First-principles data

PBEsol ΔSCF on HSE06 geometries gives an O atom (bonded to 4 Hf at 2.12 to 2.63 Å; 2.6 Å from the defect's centre; 2.6 Å into the monoclinic HfO2 from the interface) at an O vacancy (charge -1; spin moment 1 μB; 1.5 Å into the monoclinic HfO2 from the interface) in a stack of m-HfO₂(001) on a-SiO₂ (remark: atoms' shifts narrowly missed their lab check; one small model of the interface) an initial-state O 1s binding energy shift relative to the same atom in the defect-free structure of -0.15 eV and a final-state component of the O 1s CLS vs. the same atom in the defect-free cell of -0.15 eV. r²SCAN ΔSCF on r²SCAN+rVV10 geometries gives an O atom (in CH3O3S; bonded to S, and to 2 La of the surface; accepting an H bond from O) of the adsorbed product of the step OH* + MeSO3H → O3SMe* + H2O on hexagonal La₂O₃(0001) hydroxylated to 10.0 OH groups/nm² (areal coverage of 0.83 per square nanometer) (remark: its lab check passed, but had no case like this; one of several forms of this termination; the surface is metastable, as it has a lower form; the substrate's O line converged slowly; the product may have lower forms) an initial-state O 1s chemical shift referenced to the substrate signal of 2.60 eV.